DFT results

trigonal Sc4N3H3 (space group P-3m1, #164); r2SCAN; formation energy from the elements: -1.42 eV atom⁻¹
MgNiSiO4 (space group P4122); r2SCAN+U; formation energy from the elements: -2.59 eV atom⁻¹
tetragonal CsY2Ru6Ge4As2 (space group I4/mmm, #139); r2SCAN; formation energy from the elements: -0.64 eV atom⁻¹
tetragonal BeB2C2 (space group I-42d, #122); r2SCAN; formation energy from the elements: -0.01 eV atom⁻¹